First-principles data

At the r²SCAN level, defect complex of an oxygen vacancy and an added fluorine atom near the a-La2O3/a-SiO2 heterointerface (in the amorphous La2O3, 3.1 Å away from interface 1) (remark: one site in one model; the glass itself may hold the carrier; the same calculation in HSE06 missed its lab check) shows a (+1/0) charge transition level above the a-La2O3 VBM of 3.36 eV.